Calculated properties

r2SCAN+rVV10 predicts that PtCd3Zn in P213 has an upper d-band edge (occupied states) of -2.06 eV.
r²SCAN gives CeMg2Si2-type Pd2BaAs2 an upper d-band edge (occupied states) of -1.03 eV.